The 99Ru Mössbauer spectrum of Ti6Fe5Ru in Immm was studied in DFT (r2SCAN), where its Ru isomer shift δ (vs. Ru metal) equals 0.19 mm/s, its Ru Mössbauer quadrupole coupling constant e²qQ equals 0.05 mm/s, its EFG V$_{zz}$ (Ru) equals 0.60 ×10²¹ V/m² and its ruthenium electric field gradient (EFG) asymmetry parameter equals 0.60.
Within DFT (r2SCAN), monoclinic Pd$_{8}$AgTe$_{2}$ in C2/m, monoclinic is found to have an ε$_{1}$ at 633 nm of -7.2 and an ε$_{2}$ at 633 nm of 22.
Within r2SCAN+rVV10, orthorhombic C$_{2}$H$_{2}$F$_{3}$NO in P2$_{1}$2$_{1}$2$_{1}$, orthorhombic is found to have an electron band mass of 13.00 m₀.
Within DFT (r2SCAN), HfFeZn11 in C2/m is found to have a ħω_p of 2.97 eV, a root-mean-square Fermi velocity of 4.12 ×10⁵ m/s, a ρ$_{0}$ × λ of 25.1 ×10⁻¹⁶ Ω m², a smallest principal plasma frequency of 2.43 eV, a largest principal plasma frequency of 3.75 eV and a figure of merit ρλ along the optimal transport axis of 17.1 ×10⁻¹⁶ Ω m².
Within r2SCAN with spin–orbit coupling, C6H5Cl3KNO5Ru in P-1 is found to have a spin splitting of the valence band of 0.00 meV, a valence-band spin-splitting constant of 0.00 eV Å, a CB spin splitting of 0.00 meV and a SOC-induced spin-splitting parameter α (conduction band) of 0.00 eV Å.
Within DFT (r2SCAN), Zr3IrPtAuZn3 in P-6 is found to have a Zr 4d orbital occupancy per atom of 3.2, a mean energy of the filled zirconium 4d states measured from the Fermi level of -2.50 eV, an Ir 5d orbital occupancy per atom of 8.0, a mean energy of the filled iridium 5d states measured from the Fermi level of -3.20 eV, a Pt 5d orbital occupancy per atom of 9.0 and a mean energy of the filled platinum 5d states measured from the Fermi level of -3.91 eV.
Within r2SCAN+rVV10, triclinic C$_{18}$H$_{12}$ClN$_{2}$O$_{2}$Rh in P$\bar{1}$, triclinic is found to have an n-type DOS effective mass of 4.9 m₀, a N$_{c}$ at 300 K of 2.7e+20 cm⁻³, an energy offset of the second conduction band from the first of 0.10 eV, a hole eff. mass of 26 m₀, a m$_{h}$* (DOS) of 13 m₀ and an effective density of states in the valence band at 300 K of 1.2e+21 cm⁻³.
Within DFT (r2SCAN), Ta5Ge3B in P63/mcm is found to have a mean net atomic charge of Ta from Bader analysis of 1.02 e, a mean net atomic charge of Ge from Bader analysis of -1.21 e and a mean net atomic charge of B from Bader analysis of -1.48 e.
hexagonal HfPtAl in P$\bar{6}$2m, hexagonal was studied in DFT (r2SCAN), where its product of resistivity and electron mean free path along the least favourable axis equals 27.2 ×10⁻¹⁶ Ω m².
Within DFT (r2SCAN), cubic Ca$_{6}$Sn$_{2}$ON in Fm$\bar{3}$m, cubic is found to have a mean net atomic charge of Ca from Bader analysis of 1.37 e, a mean net atomic charge of Sn from Bader analysis of -2.29 e, a mean net atomic charge of O from Bader analysis of -1.57 e and a mean net atomic charge of N from Bader analysis of -2.04 e.
Within DFT (r2SCAN), tetragonal Sc$_{2}$MnGeC in P4/mmm, tetragonal is found to have an ε$_{1}$ at 633 nm of 3.6 and an ε$_{2}$ at 633 nm of 14.
Within hybrid DFT (HSE06), tetragonal FePd$_{5}$Te in P4/mmm, tetragonal is found to have a theoretical band gap of 0.00 eV.
Hf5NbN6 in C2/m was studied in DFT (r2SCAN), where its mean net atomic charge of Hf from Bader analysis equals 2.10 e, its mean net atomic charge of Nb from Bader analysis equals 1.38 e and its mean net atomic charge of N from Bader analysis equals -1.98 e.
Within r2SCAN+rVV10 shifted to the HSE06 gap, monoclinic C$_{8}$H$_{7}$Co$_{2}$O$_{6}$P in Cc, monoclinic is found to have a direct-transition absorption onset at α = 1 × 10⁴ cm⁻¹ of 3.94 eV, a theoretical absorption onset relative to the band gap of 0.17 eV, a direct-transition absorption onset at α = 10 × 10⁴ cm⁻¹ of 5.68 eV, a direct optical absorption coefficient α at λ = 589 nm of 0.00 per μm and an ideal solar conversion efficiency of a 0.5 micron thick PV cell without phonon-assisted absorption of 0.1 %.
Within DFT (r2SCAN), Co3RuSb8 in P2/m is found to have a Co 3d partial density of states at the Fermi level per eV per Co atom of 0.41, a Ru 4d partial density of states at the Fermi level per eV per Ru atom of 0.16, a Sb 5s partial density of states at the Fermi level per eV per Sb atom of 0.013 and a Sb 5p partial density of states at the Fermi level per eV per Sb atom of 0.11.
NbRhGe in Pnma was studied in DFT (r2SCAN), where its C$_{abs}$/V of a small sphere in water (400–700 nm) equals 12 μm²/μm³ and its C$_{abs}$/V of a small sphere in water (700–1350 nm) equals 3.3 μm²/μm³.
rhombohedral Pr$_{2}$Rh$_{3}$Ge in R$\bar{3}$m, rhombohedral was studied in DFT (r2SCAN), where its Bader volume averaged over Pr sites equals 18.8 Å^3, its Bader volume averaged over Rh sites equals 19.5 Å^3 and its Bader volume averaged over Ge sites equals 16.6 Å^3.
tetragonal LaPd$_{2}$Zn$_{9}$ in I4$_{1}$/amd, tetragonal was studied in DFT (r2SCAN), where its unscreened free-carrier plasma energy ħω_p equals 3.23 eV, its unscreened plasma energy (minimum over polarisation directions) equals 3.02 eV, its lowest volume plasmon energy E$_{p}$ equals 12.36 eV, its plasmonic quality factor −ε$_{1}$/ε$_{2}$ at 633 nm equals 0.52, its total solar absorptance of an opaque surface equals 32 % and its T$_{vis}$ of a 10 nm film equals 23 %.
Within r2SCAN+rVV10, Hg2Cd2ZnSe5 in I-4m2 is found to have an energy separation between the two highest valence bands of 0.00 eV.
Within DFT (r2SCAN), rhombohedral Sr$_{2}$Au$_{6}$Zn$_{3}$ in R$\bar{3}$c, rhombohedral (remark: metallic, and in good metals electrons carry most of the heat) is found to have a bulk-to-shear modulus ratio of 3.52, a compressional wave velocity of 3.23 km/s, a transverse elastic wave velocity v$_{t}$ of 1.46 km/s, a Debye velocity of 1.65 km/s, a θ$_{D}$ of 180 K and a lower limit of lattice thermal conductivity of 0.46 W/(m K).
orthorhombic MgMn$_{2}$(PO$_{4}$)$_{2}$ in Amm2, orthorhombic was studied in r2SCAN+U, where its effective mass of holes in the b direction equals 3.5 m₀, its effective mass of holes in the c direction equals 8.8 m₀ and its hole effective mass along a equals 14 m₀.
Within hybrid DFT (HSE06), trigonal MgMn(OH)$_{2}$Cl$_{2}$ in P3m1, trigonal is found to have a maximum absolute site-projected moment within Mn spheres of 4.22 Bohr magnetons.
Within DFT (r2SCAN), AgBi2ScS5 in Cmc21 is found to have an atomic volume of 23.8 A^3/atom.
Within DFT (r2SCAN), monoclinic Na$_{4}$LiOsO$_{6}$ in C2/m, monoclinic is found to have a NN Os–O separation of 1.84 angstrom, a NN Li–O separation of 2.08 angstrom and a NN Na–O separation of 2.29 angstrom.
Within hybrid DFT (HSE06), rhombohedral Ca$_{2}$MnPuO$_{6}$ in R$\bar{3}$, rhombohedral is found to have a theoretical minimum direct band gap of 2.37 eV.
tetragonal Rb$_{3}$Cd$_{2}$Cl$_{7}$ in I4/mmm, tetragonal was studied in hybrid DFT (HSE06), where its theoretical minimum direct band gap equals 4.52 eV and its bandgap calculated with spin–orbit coupling (SOC) equals 3.92 eV.
Within DFT (r2SCAN), Mo3Mn3B4 in Amm2 is found to have a N(E$_{F}$) of 0.31 per eV per atom.
Sn3AsTe2 in I4/mmm was studied in r2SCAN+rVV10, where its mean energy of the filled arsenic 4p states measured from the Fermi level equals -2.78 eV, its Te 5s orbital occupancy per atom equals 1.8, its mean energy of the filled tellurium 5s states measured from the Fermi level equals -11.49 eV, its Te 5p orbital occupancy per atom equals 4.2 and its mean energy of the filled tellurium 5p states measured from the Fermi level equals -3.11 eV.
monoclinic BaEuF$_{5}$ in C2/c, monoclinic was studied in DFT (r2SCAN), where its net magnetic moment μ equals 0.00 μB/atom.
Within r2SCAN with spin–orbit coupling, monoclinic SrAcAlS$_{4}$ in P2$_{1}$/m, monoclinic is found to have a spin splitting of the valence band of 0.00 meV, a valence-band spin-splitting constant of 0.00 eV Å, a CB spin splitting of 0.00 meV and a SOC-induced spin-splitting parameter α (conduction band) of 0.00 eV Å.
Ca3B2N4 in Immm was studied in r2SCAN shifted to the HSE06 gap, where its theoretical absorption onset relative to the band gap equals 1.75 eV, its direct-transition absorption onset at α = 10 × 10⁴ cm⁻¹ equals 4.57 eV, its direct optical absorption coefficient α at λ = 589 nm equals 0.00 per μm and its ideal solar conversion efficiency of a 0.5 micron thick PV cell without phonon-assisted absorption equals 2.6 %.
Within DFT (r2SCAN), NbCoRh2 in P4/mmm is found to have a mean net atomic charge of Nb from Bader analysis of 1.40 e, a mean net atomic charge of Co from Bader analysis of 0.02 e and a mean net atomic charge of Rh from Bader analysis of -0.71 e.